compound	symmetry	functional	remark	result
Ga$_{2}$CdBa$_{2}$O$_{6}$	C2/m	DFT-PBEsol	without LO-TO splitting	highest Γ-point phonon frequency 725 cm-1
Hf5Ga2C3	R-3m	r²SCAN+SOC	-	computed bandgap 0.00 eV
SnAl$_{7}$Ba$_{2}$	P-4m2	OFR2	-	E$_{f}$ -0.31 eV per atom
zirconium monocarbide (ZrC)	P6/mmm	DFT (LDA)	-	density of states within about 0.2 eV of the Fermi energy 0.483 states/eV per atom